First-principles data

Si, chromium at an interstitial site complexed with substitutional boron, charge 0, spin 5/2, about C3v symmetry, nucleus: Cr with 1 B at 2.25 Å and 9 Si at 2.47 to 2.79 Å, part of the defect and with the most spin
functional: DFT-HSE06
remark: not checked against measurements
CQ(⁵³Cr): 6.63 MHz
EFG asymmetry (Vxx − Vyy)/Vzz: 0.00

monoclinic HfO2, substitutional chromium impurity at the hafnium site, charge +1, spin 1/2, about C1 symmetry, nucleus: Cr with 6 O at 1.64 to 2.22 Å, part of the defect and with the most spin
functional: DD-PBE0 on HSE06 geometries
remark: not checked against measurements
CQ(⁵³Cr): -29.3 MHz

beta-Si3N4 (space group P63/m), Cr on Si's site, charge 0, spin 1, about Cs symmetry, nucleus: Cr with 4 N at 1.79 to 1.84 Å, part of the defect and with the most spin
functional: DD-PBE0 on HSE06 geometries
remark: not checked against measurements
CQ(⁵³Cr): 6.98 MHz